{"compound": "A7 elemental antimony", "system": "+2.25% biaxial strain in the (0001) plane, other dimensions held", "method": "PET-MAD-S 1.6 (machine-learned potential)", "energy relative to the unstrained cell [meV/atom]": 9.966, "mean in-plane stress, positive in tension [GPa]": 2.193}
{"compound": "hexagonal HfOsSi", "space_group": "#189", "system": "+2.4% uniaxial strain along [11-20]", "method": "PET-OMAD-S (machine-learned potential)", "energy relative to the unstrained cell [meV/atom]": 7.229, "uniaxial stress, positive in tension [GPa]": 6.341}